DFT results

Formula	Symmetry	Case	Method	Remark	Result
RhSi	Pnma	La on Rh's site	PBEsol on r²SCAN geometries	not checked against measurements	defect formation energy of dissolved La, chemical potentials fixed by bulk La and bulk Rh 3.52 eV
gold interstitial in amorphous Ti35Al15N50	-	largest interstitial voids as initial sites, relaxed, arithmetic mean over sites	PBEsol on r²SCAN geometries	not checked against measurements; a learned potential made the glass; the glass settled further at some sites	E_sol vs. bulk Au 0.76 eV
dimolybdenum carbide (Mo2C)	No. 60	Cr interstitial	optB86b-vdW on r²SCAN geometries	not checked against measurements	E_sol(Cr) vs. bulk Cr 4.05 eV
V atom inserted into amorphous Ru70Ta30	-	largest interstitial voids as initial sites, relaxed, arithmetic mean over sites	DFT (r2SCAN)	not checked against measurements; a learned potential made the glass	E_sol vs. bulk V -0.45 eV
iridium oxide (IrO2)	No. 136	Rh replacing Ir	optB86b-vdW on r²SCAN geometries	not checked against measurements	defect formation energy of dissolved Rh, chemical potentials fixed by bulk Rh and bulk Ir -0.20 eV
molybdenum interstitial in amorphous MgAl2O4	-	charge state +3, E_F at midgap, averaged over the lowest-energy site of each cell	r²SCAN+rVV10 on r²SCAN geometries	not checked against measurements; a learned potential made the glass	E_sol vs. bulk Mo 2.83 eV; solution energy referenced to the isolated Mo atom -3.15 eV
intermetallic Ru2Al3	No. 139	Ti replacing Al, most favorable crystallographically distinct site, rich conditions limited only by the pure elements or spontaneous vacancies, no other intermetallics or compounds included	optB86b-vdW on r²SCAN geometries	not checked against measurements	dissolution energy of Ti from bulk Ti (Ru-rich) -1.58 eV; dissolution energy of Ti from bulk Ti (Al-rich) -0.46 eV
HfAl2O5 with an amorphous structure	-	one triplet O2 molecule, lowest-energy solute site in one amorphous cell, centred 0.75 Å from the nearest atom of the solute-free host, minimum solute–host separation r(O–Al) = 2.02 Å	PBE0-D3(BJ) on r²SCAN+rVV10 geometries	not checked against measurements; a learned potential made the glass; bonds of the glass change; the search can miss sites where the gas takes an electron or reacts; the gas is partly an ion, which semilocal DFT favours; some of the gas's spin passes to the glass	energy of solution from the gas phase (negative if energetically favourable) 0.79 eV
Pd2Si	P-62m	interstitial Ag	optB86b-vdW on r²SCAN geometries	not checked against measurements	E_sol(Ag) vs. bulk Ag 0.98 eV
trimolybdenum silicide (Mo3Si)	No. 223	N interstitial, most stable position, N coordination: 1 Si + 2 Mo, N precursor: NH3, by-product: H2	DFT (r2SCAN)	not checked against measurements	solution energy without ZPE correction 3.35 eV; ZPE-corrected solution energy 2.94 eV
OsAl	Pm-3m	Na on Os's site, rich limits set by the pure elements or spontaneous vacancies, ignoring other compounds	optB86b-vdW on r²SCAN geometries	not checked against measurements	dissolution energy of Na from bulk Na (Os-rich) 2.18 eV; dissolution energy of Na from bulk Na (Al-rich) 1.45 eV
an extra Zn atom in amorphous La2Si2O7	-	charge +1, Fermi level at mid-gap, mean over cells' lowest sites	r²SCAN+rVV10 on r²SCAN geometries	not checked against measurements; a learned potential made the glass; charge or spin leaves the guest in some cells	E_sol vs. bulk Zn 0.65 eV; solution energy referenced to the isolated Zn atom -1.03 eV